Computed values

With HSE06+D3, we obtain for Cs₂LiAgTe₂ (space group No. 115) a net magnetization of 0.00 Bohr magnetons per atom.